Simulation summary

formula, case, method, remark, result
5-layer stack of WSe2 in AbA BcB CbC BcB CbC stacking, "registry given bottom first, anions in caps", LDA, not checked against measurements, mean electrostatic potential at the atomic positions in layer 2 referenced to that in layer 1 (bottom layer counted first) -50.7 mV; mean electrostatic potential at the atomic positions in layer 3 referenced to that in layer 2 (bottom layer counted first) -1.5 mV; mean electrostatic potential at the atomic positions in layer 4 referenced to that in layer 3 (bottom layer counted first) 0.1 mV; mean electrostatic potential at the atomic positions in layer 5 referenced to that in layer 4 (bottom layer counted first) -13.1 mV
5-layer stack of BN in Ab Bc Cb Ba Ac stacking, "registry given bottom first, anions in caps", HSE06 on r2SCAN+rVV10 geometries, not checked against measurements, mean electrostatic potential at the atomic positions in layer 2 referenced to that in layer 1 (bottom layer counted first) 132.3 mV; mean electrostatic potential at the atomic positions in layer 3 referenced to that in layer 2 (bottom layer counted first) 5.3 mV; mean electrostatic potential at the atomic positions in layer 4 referenced to that in layer 3 (bottom layer counted first) 114.7 mV; mean electrostatic potential at the atomic positions in layer 5 referenced to that in layer 4 (bottom layer counted first) 91.3 mV
AbA BcB CbC BcB polytype of 4-layer WS₂, "registry given bottom first, anions in caps", HSE06 on r2SCAN+rVV10 geometries, not checked against measurements, mean electrostatic potential at the atomic positions in layer 2 referenced to that in layer 1 (bottom layer counted first) -42.4 mV; mean electrostatic potential at the atomic positions in layer 3 referenced to that in layer 2 (bottom layer counted first) -0.5 mV; mean electrostatic potential at the atomic positions in layer 4 referenced to that in layer 3 (bottom layer counted first) -6.0 mV
5-layer stack of MoS2 in AbA BcB CaC AcA BaB stacking, "registry given bottom first, anions in caps", rev-vdW-DF2, not checked against measurements, mean electrostatic potential at the atomic positions in layer 2 referenced to that in layer 1 (bottom layer counted first) -52.8 mV; mean electrostatic potential at the atomic positions in layer 3 referenced to that in layer 2 (bottom layer counted first) -63.1 mV; mean electrostatic potential at the atomic positions in layer 4 referenced to that in layer 3 (bottom layer counted first) -0.1 mV; mean electrostatic potential at the atomic positions in layer 5 referenced to that in layer 4 (bottom layer counted first) 53.0 mV
a 4-layer stack of MoSe2 in AbA BcB CbC AcA stacking, "sites lettered from the bottom, anions in capitals", LDA, not checked against measurements, mean electrostatic potential at the atomic positions in layer 2 referenced to that in layer 1 (bottom layer counted first) -52.1 mV; mean electrostatic potential at the atomic positions in layer 3 referenced to that in layer 2 (bottom layer counted first) 0.0 mV; mean electrostatic potential at the atomic positions in layer 4 referenced to that in layer 3 (bottom layer counted first) 52.1 mV